[DFT-PBEsol] FeMn2Pt (space group P4/mmm, no. 123) (remark: doubtful): density = 12.69 g/cm3, avg. NN distance rNN = 2.539 Å, cell length a = 3.591 Å, c lattice constant = 3.662 Å, ⟨dNN⟩ (Fe site, 12-fold coordination) = 2.556 Å
[GW (G0W0 from PBE)] ordered MgS0.5Se0.5 (space group R-3m, no. 166): theoretical electronic band gap = 3.28 eV
[DFT-HSE06] ordered In0.6Al0.4As0.2Sb0.8 (space group R3m, no. 160), at the lattice parameters of In3Ga2AsSb4: theoretical electronic band gap = 0.27 eV
[DFT-HSE06] Pd3Se2 (space group R32, no. 155), at 2.5 GPa (remark: without LO-TO splitting): highest phonon wavenumber at q = 0 (without LO–TO splitting) = 229 1/cm